At the DFT-PBEsol level, ZnMgO2 (Pmmn) shows a lowest q = 0 optical phonon frequency ν_opt (minus sign if imaginary) of 132.2 cm⁻¹, an isotropic average of the lattice thermal conductivity tensor at room temperature of 11.86 W/m·K and a Tr(κL)/3 at room temperature with zero isotopic mass variance of 12.04 W/m·K.

At the optPBE-vdW level, Be2Hg3Se5 (R3m) (remark: without LO-TO splitting) shows a highest Γ-point phonon frequency of 533 cm⁻¹.

At the PET-OMat-S (machine-learned potential) level, Ga3AlNAs3 (Pmm2) (remark: without LO-TO splitting) shows a highest Γ-point phonon frequency of 431 cm⁻¹.

At the rVV10 level, sodium tetrathiophosphate (Pmn21) (remark: doubtful: it includes the strain energy of another functional's geometry) shows an enthalpy of formation of -0.95 eV/atom.

According to DFT-PBEsol, Ba2SrRuSe6 (I4/m) has a cell volume per atom of 27.7 Å3/atom.

At the PET-OMAD-S+D3(BJ) (machine-learned potential) level, Ga4InP3Sb2 (R3m) shows a lowest q = 0 optical phonon frequency ν_opt (minus sign if imaginary) of 32.46 cm⁻¹.

At the DFT-PBEsol level, GaZnHf4N2 (P-6m2) shows a lowest q = 0 optical phonon frequency ν_opt (minus sign if imaginary) of 53.47 cm⁻¹, a 300 K lattice-scattering resistivity in the basal plane of 36.24 uOhm cm, a ρc (phonon-limited, 300 K) of 54.96 uOhm cm, an electron-phonon coupling constant λ of 0.432 and an electronic MFP λe (T = 300 K) of 7.218 nm.

At the WC level, WMoCo2 (Cmmm) (on the lattice of TaMoCo2) shows a density of states within about 0.2 eV of the Fermi energy of 0.771 states/eV per atom, a mean Fermi speed of 3.880 10⁵ m/s and a maximum local spin moment of 0.000 μ_B.